Computed values

According to GGA-PBEsol, tetragonal Li2AuCu3 (#123) has an E_form of 0.00 eV per atom.
At the rSCAN level, cubic Ba2AuAs (#225) (remark: doubtful: it includes the strain energy of another functional's geometry) shows an E_form of -1.09 eV per atom.
At the WC level, tetragonal MoFe2ScN (#123) (remark: doubtful: it includes the strain energy of another functional's geometry) shows an E_form of -0.33 eV per atom.
At the PET-OMat-S (machine-learned potential) level, cubic MgZrPdGa (#216) shows an E_form of -0.56 eV per atom.
According to DFT-LDA, trigonal NaYS2 (#164) has an E_form of -2.10 eV per atom.
At the HSE level, monoclinic GePbSi2C3Sn (#8) shows an E_form of 0.67 eV per atom.
At the WC level, Sr5Se4Te (I4/m) (remark: doubtful: it includes the strain energy of another functional's geometry) shows an E_form of -2.00 eV per atom.
According to HSE, tetragonal Ag2GeMoN4 (#82) (remark: doubtful: two programs disagree under PBEsol) has an E_form of 0.20 eV per atom.
At the HSE level, In3Al3N5As (P3m1) (remark: doubtful: it includes the strain energy of another functional's geometry) shows an E_form of -0.50 eV per atom.
According to RPA@r²SCAN, wolframite-type ZnWO4 has an E_form of -2.09 eV per atom. Experimentally, it has a formation enthalpy of -1273.8 kJ/mol (monoclinic, 298 K).
At the WC level, A15 V3Au (#223) (remark: doubtful: it includes the strain energy of another functional's geometry) shows an E_form of -0.07 eV per atom.
At the GGA-PBEsol level, rhombohedral ZrNb2N3 (#155) shows an E_form of -1.49 eV per atom.
According to DFT-LDA, monoclinic Sr3La3P3TeSe2 (#8) (remark: doubtful: it includes the strain energy of another functional's geometry) has an E_form of -1.68 eV per atom.
According to SG4, triclinic ZnCdPb2P3As (#1) (remark: doubtful: it includes the strain energy of another functional's geometry) has an E_form of 0.12 eV per atom.
At the HSE level, rhombohedral Mg2Pb5S4Se3 (#160) shows an E_form of -0.79 eV per atom.
At the GGA-PBEsol level, hexagonal Ca4N2ClI (#187) shows an E_form of -1.50 eV per atom.
At the rSCAN level, CuNi4Al5 (P4/mmm) shows an E_form of -0.60 eV per atom.
According to GGA-PBEsol, LuCu2GaS4 (I-4) has an E_form of -0.89 eV per atom.
At the r²SCAN+SOC level, tetragonal Zr3Pd4Bi2As2 (#121) shows an E_form of -0.65 eV per atom.
According to MS0, beta-TaNO (#14) (remark: doubtful: it includes the strain energy of another functional's geometry) has an E_form of -1.97 eV per atom.
At the BEEF-vdW level, tetragonal CuIn2AsTe2 (#119) shows an E_form of -0.25 eV per atom.
According to vdW-DF3-opt1, tetragonal Y4Au3Li (#123) has an E_form of -0.66 eV per atom.
At the r²SCAN level, LaPd2In (R-3m) shows an E_form of -0.84 eV per atom.
According to r²SCAN, monoclinic MgCd5Te6 (#6) has an E_form of -0.65 eV per atom.
At the HSE level, hexagonal Ti3Ir2NiAl3 (#189) shows an E_form of -0.93 eV per atom.
At the HSE level, Y2PtCu (Amm2) (remark: doubtful: it includes the strain energy of another functional's geometry) shows an E_form of -0.86 eV per atom.
According to WC, trigonal Nb2W2MoC5 (#156) (remark: doubtful: it includes the strain energy of another functional's geometry) has an E_form of -0.22 eV per atom.
According to optB88-vdW, tetragonal CaMgSb (#139) has an E_form of -0.83 eV per atom.
According to r²SCAN, trigonal WRhAl (#151) has an E_form of -0.26 eV per atom.
At the r²SCAN level, K2PdPt2Te4 (Fmmm) shows an E_form of -0.69 eV per atom.
At the r²SCAN+SOC level, La4Pt4SbAs3 (Imm2) (remark: doubtful: it includes the strain energy of another functional's geometry) shows an E_form of -1.41 eV per atom.
At the HSE level, MgHgSn2P4 (I-4) shows an E_form of -0.21 eV per atom.